Calculated properties

* trigonal ordered In<sub>0.75</sub>Al<sub>0.25</sub>As (space group P3m1, #156), (11-20)-oriented surface, 10.5 Å thick layer: r2SCAN ionisation energy 5.31 eV
* tetragonal Zr<sub>2</sub>Pt<sub>2</sub>GaSb (space group I-42d, #122), (110)-oriented surface, 6.6 Å thick layer: HSE06 (remark: doubtful: it includes the strain energy of another functional's geometry) E<sub>surf</sub> 1.87 J/m^2